Calculated properties

Ag3F [P2_1/m] by r2SCAN meta-GGA -> Ag 4d orbital occupancy per atom 9.9, occupied Ag 4d band centre relative to EF -4.21 eV, F 2p orbital occupancy per atom 5.7, occupied F 2p band centre relative to EF -5.01 eV
K6PbO5 [I4mm] by r2SCAN meta-GGA -> O 2p orbital occupancy per atom 5.2, mean energy of the filled oxygen 2p states measured from the valence band edge -0.80 eV
Cs2Tl3Pb [C2/c] by r2SCAN meta-GGA -> Cs 5p orbital occupancy per atom 5.9, occupied Cs 5p band centre relative to EF -10.31 eV, Tl 6s orbital occupancy per atom 1.6, occupied Tl 6s band centre relative to EF -5.83 eV, Tl 6p orbital occupancy per atom 1.8, occupied Tl 6p band centre relative to EF -2.17 eV
La2Pt4Ga3Si [P-4m2] by r2SCAN meta-GGA -> Ga 4s orbital occupancy per atom 1.2, occupied Ga 4s band centre relative to EF -6.89 eV, Ga 4p orbital occupancy per atom 2.1, occupied Ga 4p band centre relative to EF -3.35 eV, Si 3p orbital occupancy per atom 2.7, occupied Si 3p band centre relative to EF -3.56 eV
RbNb(AsO4)2 [C2/m] by r2SCAN meta-GGA -> Rb 4p orbital occupancy per atom 6.0, mean energy of the filled rubidium 4p states measured from the valence band edge -7.70 eV, Nb 4d orbital occupancy per atom 2.5, mean energy of the filled niobium 4d states measured from the valence band edge -4.15 eV, As 4s orbital occupancy per atom 0.5, mean energy of the filled arsenic 4s states measured from the valence band edge -8.41 eV
La4Ga3Ge [Pmm2] by r2SCAN meta-GGA -> Ga 4p orbital occupancy per atom 2.2, occupied Ga 4p band centre relative to EF -1.56 eV, Ge 4s orbital occupancy per atom 1.3, occupied Ge 4s band centre relative to EF -8.22 eV, Ge 4p orbital occupancy per atom 2.9, occupied Ge 4p band centre relative to EF -2.09 eV
CsCa(N3)3·H2O [P-1] by r2SCAN meta-GGA -> H 1s orbital occupancy per atom 0.4, mean energy of the filled hydrogen 1s states measured from the valence band edge -7.74 eV
SrMgAg4In2 [R-3m] by r2SCAN meta-GGA -> Ag 4d orbital occupancy per atom 9.8, occupied Ag 4d band centre relative to EF -5.24 eV, In 5s orbital occupancy per atom 1.5, occupied In 5s band centre relative to EF -5.70 eV, In 5p orbital occupancy per atom 3.0, occupied In 5p band centre relative to EF -2.44 eV
NiPd4Cu4 [I4/mmm] by r2SCAN meta-GGA -> Ni 3d orbital occupancy per atom 8.7, occupied Ni 3d band centre relative to EF -1.93 eV, Pd 4d orbital occupancy per atom 9.4, occupied Pd 4d band centre relative to EF -2.71 eV, Cu 3d orbital occupancy per atom 9.8, occupied Cu 3d band centre relative to EF -2.38 eV
Y3Sc2Al3 [Immm] by r2SCAN meta-GGA -> Y 4d orbital occupancy per atom 2.2, occupied Y 4d band centre relative to EF -1.73 eV, Sc 3d orbital occupancy per atom 1.8, occupied Sc 3d band centre relative to EF -0.94 eV, Al 3p orbital occupancy per atom 2.3, occupied Al 3p band centre relative to EF -1.97 eV
Cs2Hg2CrBr4 [I4/mmm] by r2SCAN+rVV10 -> Br 4p orbital occupancy per atom 5.6, mean energy of the filled bromine 4p states measured from the valence band edge -3.31 eV
La3Ag4In2 [C2/m] by r2SCAN meta-GGA -> La 5d orbital occupancy per atom 2.2, occupied La 5d band centre relative to EF -1.96 eV, La 4f orbital occupancy per atom 0.2, occupied La 4f band centre relative to EF -1.37 eV, Ag 4d orbital occupancy per atom 9.7, occupied Ag 4d band centre relative to EF -4.96 eV
CaCuScTe3 [C2/m] by r2SCAN+rVV10 -> Cu 3d orbital occupancy per atom 9.8, mean energy of the filled copper 3d states measured from the valence band edge -2.30 eV, Sc 3d orbital occupancy per atom 1.7, mean energy of the filled scandium 3d states measured from the valence band edge -2.68 eV, Te 5s orbital occupancy per atom 1.8, mean energy of the filled tellurium 5s states measured from the valence band edge -11.30 eV
Pb2Ge(SeO3)4 [P2_1/c] by r2SCAN meta-GGA -> Ge 4p orbital occupancy per atom 1.0, mean energy of the filled germanium 4p states measured from the valence band edge -5.85 eV, Se 4p orbital occupancy per atom 2.1, mean energy of the filled selenium 4p states measured from the valence band edge -4.95 eV, O 2p orbital occupancy per atom 4.9, mean energy of the filled oxygen 2p states measured from the valence band edge -2.92 eV
CaFeV(P2O7)2 [P1] by r2SCAN+U -> Fe 3d orbital occupancy per atom 6.2, mean energy of the filled iron 3d states measured from the valence band edge -3.17 eV, V 3d orbital occupancy per atom 2.9, mean energy of the filled vanadium 3d states measured from the valence band edge -4.56 eV, P 3p orbital occupancy per atom 1.1, mean energy of the filled phosphorus 3p states measured from the valence band edge -7.04 eV
TiMo3As4 [Pm] by r2SCAN meta-GGA -> As 4p orbital occupancy per atom 3.5, occupied As 4p band centre relative to EF -4.17 eV
C22H16N2O2 [P-1] by r2SCAN+rVV10 -> C 2p orbital occupancy per atom 2.7, mean energy of the filled carbon 2p states measured from the valence band edge -5.72 eV, H 1s orbital occupancy per atom 0.6, mean energy of the filled hydrogen 1s states measured from the valence band edge -6.51 eV, O 2p orbital occupancy per atom 4.7, mean energy of the filled oxygen 2p states measured from the valence band edge -3.78 eV
Tl2PbGeCl6 [C2/m] by r2SCAN+rVV10 -> Tl 6s orbital occupancy per atom 2.0, mean energy of the filled thallium 6s states measured from the valence band edge -4.55 eV, Tl 6p orbital occupancy per atom 0.7, Pb 6s orbital occupancy per atom 1.9, mean energy of the filled lead 6s states measured from the valence band edge -7.22 eV, Pb 6p orbital occupancy per atom 1.3
Ta2NbRu3 [Pmma] by r2SCAN meta-GGA -> Ta 5d orbital occupancy per atom 3.8, occupied Ta 5d band centre relative to EF -3.05 eV, Nb 4d orbital occupancy per atom 4.0, occupied Nb 4d band centre relative to EF -3.60 eV, Ru 4d orbital occupancy per atom 7.3, occupied Ru 4d band centre relative to EF -3.25 eV
SrCaAuSi3 [Fmmm] by r2SCAN meta-GGA -> Au 5d orbital occupancy per atom 9.7, occupied Au 5d band centre relative to EF -5.54 eV, Si 3p orbital occupancy per atom 3.5, occupied Si 3p band centre relative to EF -3.23 eV
NaMn5Br12 [C2/m] by r2SCAN+U+rVV10 -> Mn 3d orbital occupancy per atom 5.2, mean energy of the filled manganese 3d states measured from the valence band edge -3.41 eV, Br 4p orbital occupancy per atom 5.5, mean energy of the filled bromine 4p states measured from the valence band edge -2.16 eV
MgIn12Bi7 [R-3] by r2SCAN+rVV10 -> In 5s orbital occupancy per atom 1.4, occupied In 5s band centre relative to EF -4.65 eV, In 5p orbital occupancy per atom 1.7, Bi 6s orbital occupancy per atom 1.8, occupied Bi 6s band centre relative to EF -10.71 eV, Bi 6p orbital occupancy per atom 3.3
Ba2SrSbN [P4/mmm] by r2SCAN+rVV10 -> Ba 5p orbital occupancy per atom 6.0, occupied Ba 5p band centre relative to EF -13.52 eV, Sb 5s orbital occupancy per atom 1.8, occupied Sb 5s band centre relative to EF -8.64 eV, Sb 5p orbital occupancy per atom 4.8, occupied Sb 5p band centre relative to EF -1.85 eV
K3AgZn2F9 [P-3m1] by r2SCAN meta-GGA -> K 3p orbital occupancy per atom 6.0, occupied K 3p band centre relative to EF -11.97 eV, Ag 4d orbital occupancy per atom 9.4, occupied Ag 4d band centre relative to EF -2.76 eV, Zn 3d orbital occupancy per atom 9.9, occupied Zn 3d band centre relative to EF -4.42 eV
Mn2Ni9Sn [P4/mmm] by r2SCAN meta-GGA -> Sn 5p orbital occupancy per atom 3.1, occupied Sn 5p band centre relative to EF -4.65 eV
TiFe14Ge [Cmmm] by r2SCAN meta-GGA -> Ti 3d orbital occupancy per atom 3.0, occupied Ti 3d band centre relative to EF -2.29 eV, Fe 3d orbital occupancy per atom 6.8, occupied Fe 3d band centre relative to EF -2.40 eV, Ge 4s orbital occupancy per atom 1.5, occupied Ge 4s band centre relative to EF -9.98 eV
Ca2Cu3Ga4Si [P-4m2] by r2SCAN meta-GGA -> Si 3p orbital occupancy per atom 3.0, occupied Si 3p band centre relative to EF -3.92 eV
YRhGa6 [P4/mmm] by r2SCAN meta-GGA -> Ga 4p orbital occupancy per atom 2.1, occupied Ga 4p band centre relative to EF -3.92 eV
Li2SnSe3 [Cc] by r2SCAN+rVV10 -> Sn 5s orbital occupancy per atom 1.2, mean energy of the filled tin 5s states measured from the valence band edge -7.61 eV, Sn 5p orbital occupancy per atom 2.0, Se 4p orbital occupancy per atom 4.8, mean energy of the filled selenium 4p states measured from the valence band edge -1.66 eV
Li2BaSiS4 [I-42m] by r2SCAN meta-GGA -> Ba 5p orbital occupancy per atom 6.0, mean energy of the filled barium 5p states measured from the valence band edge -11.76 eV, Si 3p orbital occupancy per atom 2.2, S 3p orbital occupancy per atom 5.0, mean energy of the filled sulfur 3p states measured from the valence band edge -1.83 eV
La2MgMnSe5 [Cmc21] by r2SCAN meta-GGA -> La 5d orbital occupancy per atom 1.7, La 4f orbital occupancy per atom 0.2, mean energy of the filled lanthanum 4f states measured from the valence band edge -1.61 eV, Mn 3d orbital occupancy per atom 5.3, mean energy of the filled manganese 3d states measured from the valence band edge -2.49 eV, Se 4p orbital occupancy per atom 4.9
Ba3Sr3AgIn2 [P-62m] by r2SCAN meta-GGA -> In 5p orbital occupancy per atom 3.3, occupied In 5p band centre relative to EF -0.86 eV